* tetragonal (P42/nmc) ZrO2 with Ca on 6.25% of the cation sites and compensating vacancies on 3.12% of the O sites, clamped to the polar phase's (111) plane at -2% biaxial strain, in its own lowest orientation, one quasi-random Zr30Ca2O62 cell: r2SCAN+rVV10 (remark: this method missed its lab check; the tetragonal cell is distorted, and is tetragonal only on average) energy relative to the antipolar Pbca film -29.1 meV per formula unit